DFT results

W₆InAs₂Te₆ (R3̄, no. 148) by a learned potential, on a structure that the potential relaxed and DFT didn't → mean atomic volume of the structure optimised with a machine-learned potential and not with DFT 23.24 Å3/atom, formation energy from a machine-learning potential on its own relaxed structure without DFT relaxation 0.021 eV atom⁻¹, ML-potential decomposition energy (negative if stable, structure relaxed by the potential and not by DFT) 184 meV per atom
W₃Al₂N₆ (P6₃/mcm, no. 193) by r²SCAN → formation energy per atom -0.97 eV atom⁻¹